Calculated properties

* t-ZrO2 (001) slab in vacuum (P42/nmc, 8 cation layers), 3.6 × 3.6 × 5.2 Å cell setting, bare surfaces, lateral lattice parameters relaxed, areas from the unrelaxed slab: r²SCAN+rVV10 (remark: not checked against measurements; the film left that phase as it relaxed, and what it became depends on the search) average surface M–O_2c bond length 1.99 Å, average q_Bader of surface O bound to 2 cations -1.25 e, average surface M–O_4c bond length 2.23 Å, average q_Bader of surface O bound to 4 cations -1.37 e
* a free-standing (10-10) film of 6 cation layers cut from α (corundum, R-3c) Al2O3, indexed on a 4.8 × 4.8 × 13.0 Å cell, bare: r²SCAN+rVV10 (remark: not checked against measurements) average surface M–O_2c bond length 1.74 Å, average q_Bader of surface O bound to 2 cations -1.63 e, average surface M–O_3c bond length 1.86 Å, average q_Bader of surface O bound to 3 cations -1.65 e, average surface M–O_4c bond length 1.93 Å, average q_Bader of surface O bound to 4 cations -1.69 e
* freestanding Hf0.5Zr0.5O2 membrane with (110) faces and 8 cation layers, derived from the monoclinic P21/c polymorph, Hf/Zr alternating plane by plane, ε_xx = ε_yy = -3%, unpassivated: r²SCAN+rVV10 (remark: not checked against measurements) mean bond length of oxygen with 2 cation neighbours on the face of lower vacuum level E_vac 1.98 Å, avg. O Bader charge (bound to 2 cations, lower-E_vac face) -1.24 e, mean bond length of oxygen with 3 cation neighbours on the face of lower vacuum level E_vac 2.08 Å, avg. O Bader charge (bound to 3 cations, lower-E_vac face) -1.30 e
* t-HfO2 (101) slab in vacuum (P42/nmc, 5 cation layers), Miller indices refer to a 3.6 × 3.6 × 5.2 Å cell, 1×2 supercell, clean surfaces: r²SCAN+rVV10 (remark: not checked against measurements; it may have no barrier to the lower form; only metastable) average surface M–O_2c bond length 2.04 Å, average q_Bader of surface O bound to 2 cations -1.28 e, average surface M–O_3c bond length 2.19 Å, average q_Bader of surface O bound to 3 cations -1.34 e, average surface M–O_4c bond length 2.20 Å, average q_Bader of surface O bound to 4 cations -1.34 e
* a free-standing (001) film of 3 cation layers cut from brookite (Pbca) TiO2, indexed on a 9.2 × 5.4 × 5.1 Å cell, bare: r²SCAN+rVV10 (remark: not checked against measurements; it may have no barrier to the lower form; only metastable) average surface M–O_2c bond length 1.85 Å, average q_Bader of surface O bound to 2 cations -1.10 e, average surface M–O_3c bond length 1.98 Å, average q_Bader of surface O bound to 3 cations -1.18 e
* freestanding rutile-type SnO2 (P42/mnm) nanosheet with (100) faces and a thickness of 6 cation layers, biaxial strain ε = -2%, bare surfaces: r²SCAN+rVV10 (remark: not checked against measurements) average surface M–O_2c bond length 1.99 Å, average q_Bader of surface O bound to 2 cations -1.16 e, average surface M–O_3c bond length 2.09 Å, average q_Bader of surface O bound to 3 cations -1.28 e